DFT results

Compound & Symmetry & Method & Elastic shear modulus [GPa] & Tensile modulus [GPa] \\
\hline
KCu$_{6}$O$_{8}$ & No. 47 & r2SCAN meta-GGA & 24 & 64 \\
Hf$_{3}$Si$_{3}$SbAs$_{2}$ & No. 12 & r2SCAN meta-GGA & 92 & 221 \\
SrIr$_{2}$B$_{2}$ & No. 70 & r2SCAN meta-GGA & 73 & 193 \\
Ta$_{16}$CuGe$_{4}$C$_{8}$Se$_{8}$ & No. 194 & r2SCAN meta-GGA & 47 & 124 \\
FeSbO3 & P21/c & r2SCAN+U & 30 & 77 \\
ordered Cd$_{0.25}$Zn$_{0.75}$S & No. 121 & r2SCAN+rVV10 & 29 & 77 \\
Sr2MnO3 & Pnma & r2SCAN+U & 45 & 114 \\
Ta$_{3}$Ru$_{8}$Al$_{3}$Sn$_{2}$ & No. 221 & r2SCAN+rVV10 & 138 & 349 \\
Ni$_{4}$Al$_{2}$Ti$_{9}$O$_{25}$ & No. 11 & r2SCAN meta-GGA & 79 & 207 \\
Zr$_{19}$TiSnSb$_{12}$N$_{3}$ & No. 8 & r2SCAN meta-GGA & 52 & 135 \\
PaO(CO3)(OH) & P21 & r2SCAN+rVV10 & 42 & 106 \\
RbSrAuTe & No. 123 & r2SCAN meta-GGA & 12 & 31 \\
CrCoB & No. 62 & DFT (PBEsol) & 169 & 431 \\
CeThO$_{4}$ & No. 164 & r2SCAN meta-GGA & 72 & 189 \\
Na2Ca9Sn3O4 & Cmmm & r2SCAN+rVV10 & 45 & 107 \\
IrAu$_{7}$Zn$_{8}$Sn$_{8}$ & No. 111 & r2SCAN meta-GGA & 20 & 57 \\